{"compound": "LaSc5GaN7", "space_group": "Cm", "method": "GGA-PBEsol", "mean La-site bond distance (CN = 6) [Å]": 2.490}
{"compound": "Ge1 La2 O7 Si1", "space_group": "No. 8", "method": "GGA-PBEsol", "mean La-site bond distance (CN = 6) [Å]": 2.406}